Simulation summary

Pt5Sn2 in P4/mmm | PBEsol | volume: 17.3 Å³/atom
Ga3BAs4 in Cm | PBEsol | Voigt–Reuss–Hill shear modulus: 50.46 GPa | modulus of elasticity (Hill average): 125.4 GPa | ν (Hill average): 0.242 | empirically predicted hardness HV: 7.620 GPa | isotropic aggregate VP: 5.301 km/s
gamma′-Ni3Al in Pm-3m, +1.6% uniaxial strain along [111], other dimensions held | PET-OMat-S (machine-learned potential) | elastic strain energy: 3.051 meV atom⁻¹ | axial stress under uniaxial loading (tensile positive): 5.322 GPa
Mg2AgO6I in R3, R3-ordered, unlike-pair fraction 88% | r2SCAN | directionally averaged hole effective mass (harmonic mean): 2.930 mₑ | E − E(R3 order, 100% unlike pairs): 12.94 meV atom⁻¹
Ru4Cu3Al3 in Cm | r2SCAN | shortest bond length from Ru to its first coordination sphere: 2.555 Å | maximum first-shell bond length around ruthenium: 2.888 Å
Nb3Al2Mo4 in P-3m1 | MACE-MPA-0 (machine-learned potential) (remark: without LO-TO splitting) | highest-frequency Γ mode without LO–TO splitting: 279 cm-1
In3Ga2P2As3 in R3m | PET-OMat-S (machine-learned potential) | elastic constant C44: 27.08 GPa | ν (Hill average): 0.271 | empirically predicted hardness HV: 4.511 GPa | isotropic aggregate VP: 4.399 km/s | polycrystalline transverse sound velocity: 2.467 km/s | Debye temperature from elastic constants: 275.7 K
CdMnGe in P4/nmm | r2SCAN | net magnetization: 0.00 μB per atom
ScSiGe in Cmcm | PET-MAD-S 1.6 (machine-learned potential) (remark: without LO-TO splitting) | highest-frequency Γ mode without LO–TO splitting: 343 cm-1
Co4CuSe8 in F-43m | PET-OMat-S (machine-learned potential) | lowest zone-centre optic mode frequency (negative when imaginary): 81.17 cm-1
FeRu4CoAl6 in Amm2 | PBEsol+DMFT (remark: not the ground state) | computed energy gap: 0.00 eV
Mg2Al2MnS6 in C2/m | r2SCAN | average Al-site bond length (6 nearest neighbors): 2.434 Å
CaZnAsI in R-3m, +1.8% shear strain between [1-100] and [0001] | r2SCAN+D4 | electron band mass: 0.15 mₑ
zinc metagermanate ilmenite, applied [1-100]–[0001] shear of +1.5% | HSE06 | computed minimum direct energy gap: 4.599 eV | elastic strain energy: 0.265 meV atom⁻¹ | σ_shear: 0.458 GPa
MnFe4Al3 in P4/mmm, ε = +2% along [001], all other strain components zero | r2SCAN (remark: doubtful: it relaxed to a cell whose proportions differ from the given one's by over 8%) | computed energy gap: 0.00 eV
EuCo4Sb3 in P4/mmm | HSE06 (remark: doubtful: it includes the strain energy of another functional's geometry) | heat of formation: 0.00 eV atom⁻¹